First-principles data

Bi2RhLa (space group #15) / r²SCAN+rVV10 / average QTAIM atomic volume of La 24.0 Å3 / average QTAIM atomic volume of Rh 21.7 Å3 / average QTAIM atomic volume of Bi 30.4 Å3
Sr2Cs3Br5Cl2 (space group #139) / r²SCAN+rVV10 / average QTAIM atomic volume of Cs 42.9 Å3 / average QTAIM atomic volume of Sr 18.2 Å3 / average QTAIM atomic volume of Br 43.8 Å3 / average QTAIM atomic volume of Cl 42.8 Å3